Simulation summary

ScSbO4 (Cmmm), -1.6% uniaxial strain along [010] by DFT (r2SCAN) → maximum first-shell bond length around antimony 2.025 angstrom, average transverse strain 0.183 %